DFT results

r2SCAN run on CdLiRbO2 (C2/m, No. 12), +2% isotropic strain within the (001) plane finished: lattice constant a = 11.72 Å, lattice constant b = 3.686 Å, lattice constant c = 7.850 Å, density = 4.735 g/cm³, mean distance to the nearest neighbour = 2.222 Å, shortest distance from Li to its first shell of neighbours = 2.013 Å
r2SCAN run on SnPdLa (P-62m, No. 189), uniaxially strained by +1.5% along [11-20] finished: lattice constant a = 7.711 Å, lattice constant c = 4.191 Å, density = 8.328 g/cm³, mean distance to the nearest neighbour = 2.958 Å, shortest distance from La to its first shell of neighbours = 3.125 Å, longest distance from La to its first shell of neighbours = 3.508 Å
r2SCAN run on RuV2Ti (F-43m, No. 216), P = 9 GPa finished: lattice constant a = 5.967 Å, density = 7.843 g/cm³, mean distance to the nearest neighbour = 2.584 Å, shortest distance from V to its first shell of neighbours = 2.584 Å, longest distance from V to its first shell of neighbours = 2.584 Å, change in volume = -3.891 %
r2SCAN run on Cu3InY2O6 (C2/m, No. 12) finished: lattice constant a = 6.001 Å, lattice constant b = 10.39 Å, lattice constant c = 6.041 Å, density = 5.413 g/cm³, mean distance to the nearest neighbour = 1.923 Å, β of the conventional cell = 109.4 °